{"compound": "tetragonal GeSiO4", "space_group": "I41md, no. 109", "method": "HSE06@PBE", "theoretical maximum bandgap in the neighbourhood of the Fermi energy [eV]": 4.993, "theoretical energy separation between the highest filled and lowest empty states [eV]": 4.993}
{"compound": "rhombohedral Ga2PAs", "space_group": "R3m, no. 160", "system": "neutral antisite gallium on the phosphorus sublattice (site 2 of 2), cell size N_atoms = 32", "method": "DFT-PBEsol", "mean radial shift ⟨Δr⟩ of the defect's first neighbours (negative if inward) [Å]": 0.069, "largest displacement magnitude among host-lattice atoms [Å]": 0.081}